DFT results

Crystal  Symmetry  Functional  Result
vaterite LuBO3  C2/c  G0W0 with the Bethe-Salpeter equation (from r2SCAN)  lowest direct exciton energy (G0W0+BSE) 7.48 eV; calculated Eb of the optical-gap exciton 0.86 eV
Cs2SrMgH6  Fm-3m, No. 225  G0W0 with the Bethe-Salpeter equation (from r2SCAN)  lowest direct exciton energy (G0W0+BSE) 5.06 eV; calculated Eb of the optical-gap exciton 0.67 eV
α-B2O3  -  G0W0 with the Bethe-Salpeter equation (from r2SCAN)  lowest direct exciton energy (G0W0+BSE) 8.39 eV; calculated Eb of the optical-gap exciton 2.16 eV
zinc-blende CdS  F-43m  G0W0 with the Wannier-Mott model (from r2SCAN)  lowest direct exciton energy (G0W0+BSE) 2.31 eV
MoSi2N4  P63/mmc  G0W0 with the Wannier-Mott model (from r2SCAN)  lowest direct exciton energy (G0W0+BSE) 2.59 eV
α-LiAlO2  R-3m  G0W0 with the Bethe-Salpeter equation (from r2SCAN)  lowest direct exciton energy (G0W0+BSE) 9.45 eV; calculated Eb of the optical-gap exciton 0.76 eV
Sr2PO3F3  Cc, No. 9  G0W0 with the Bethe-Salpeter equation (from r2SCAN)  lowest direct exciton energy (G0W0+BSE) 7.87 eV; calculated Eb of the optical-gap exciton 1.26 eV
Rb2Sn(CO3)2  R-3m, No. 166  G0W0 with the Bethe-Salpeter equation (from r2SCAN)  lowest direct exciton energy (G0W0+BSE) 4.52 eV; calculated Eb of the optical-gap exciton 0.81 eV